* rhombohedral Rb3Ce3GeS8 (R-3m): r2SCAN+rVV10 plasma energy ħω_p 0.15 eV, Fermi-surface rms average of vF 0.14 ×10⁵ m/s, ρ·λ 354 ×10⁻¹⁶ Ω m², minimum plasma frequency 0.02 eV, max. plasma freq. 0.18 eV, ρλ product along the best axis 239 ×10⁻¹⁶ Ω m²
* monoclinic Sr2YRhO6 (P21/c): r²SCAN calculated full band gap of the gapped spin channel 2.88 eV